melt-quenched amorphous silicon aluminum oxynitride (Al/(Si+Al) = 0.08, N/(N+O) = 0.35) by r²SCAN (remark: a learned potential made the glass) → static dielectric constant 5.96
melt-quenched amorphous Ge0.23Sb0.18Se0.59 by r²SCAN (remark: a learned potential made the glass) → static dielectric constant 18.5
melt-quenched amorphous Ge0.64Zr0.21Ta0.09Bi0.06O2.015 by r²SCAN (remark: a learned potential made the glass) → static dielectric constant 10.2
amorphous Pb50Si50 oxide by r²SCAN (remark: a learned potential made the glass) → static dielectric constant 12.0
melt-quenched amorphous Si0.59Zr0.24Ge0.17O2 by r²SCAN (remark: a learned potential made the glass) → static dielectric constant 6.41
melt-quenched amorphous Si0.57Ca0.17Al0.14B0.12O1.7 by r²SCAN (remark: a learned potential made the glass) → static dielectric constant 5.91
melt-quenched amorphous In0.5Zn0.44Zr0.06O1.31 by r²SCAN (remark: a learned potential made the glass) → static dielectric constant 15.7
melt-quenched amorphous Si0.27Al0.21Te0.52O1.895 by r²SCAN (remark: a learned potential made the glass) → static dielectric constant 11.6
melt-quenched amorphous Ti0.59La0.36Ta0.05O1.845 by r²SCAN (remark: a learned potential made the glass) → static dielectric constant 25.0
melt-quenched amorphous Ge0.34As0.36Se0.3 by r²SCAN (remark: a learned potential made the glass) → static dielectric constant 16.9
melt-quenched amorphous In0.77Hf0.23O1.61 by r²SCAN (remark: a learned potential made the glass) → static dielectric constant 17.6
melt-quenched amorphous silicon-carbon (90 at.% Si and 10 at.% C, mass density 2.368 g cm⁻³) by r²SCAN (remark: a learned potential made the glass) → static dielectric constant 16.0
melt-quenched amorphous In0.92Hf0.08O1.54 by r²SCAN (remark: a learned potential made the glass) → static dielectric constant 17.1
melt-quenched amorphous silicon calcium lanthanum boron oxynitride (Ca/(Si+Ca+La+B) = 0.2, La/(Si+Ca+La+B) = 0.16, B/(Si+Ca+La+B) = 0.1, N/(N+O) = 0.28) by r²SCAN (remark: a learned potential made the glass) → static dielectric constant 12.1
amorphous Si50Ge20Te30 by r²SCAN (remark: a learned potential made the glass) → static dielectric constant 17.6
melt-quenched amorphous B0.56Si0.23Ca0.21O1.51 by r²SCAN (remark: a learned potential made the glass) → static dielectric constant 5.65
melt-quenched amorphous boron aluminum oxynitride (Al/(B+Al) = 0.44, N/(N+O) = 0.19) by r²SCAN (remark: a learned potential made the glass) → static dielectric constant 6.29
melt-quenched amorphous In0.73Si0.14W0.13O1.765 by r²SCAN (remark: a learned potential made the glass) → static dielectric constant 15.2
melt-quenched amorphous Ge0.45As0.08Te0.19Se0.28 by r²SCAN (remark: a learned potential made the glass) → static dielectric constant 21.0
melt-quenched amorphous La0.39Nb0.33Ti0.28O1.97 by r²SCAN (remark: a learned potential made the glass) → static dielectric constant 25.9
melt-quenched amorphous Ge0.4Te0.42Se0.18 by r²SCAN (remark: a learned potential made the glass) → static dielectric constant 22.7
amorphous Si75N25 at 2.448 g/cm³ by r²SCAN (remark: a learned potential made the glass) → static dielectric constant 13.2
melt-quenched amorphous Si0.67P0.23Al0.1O2.065 by r²SCAN (remark: a learned potential made the glass) → static dielectric constant 4.19
amorphous Si70B16Mg14 oxynitride with 22% N by r²SCAN (remark: a learned potential made the glass) → static dielectric constant 5.53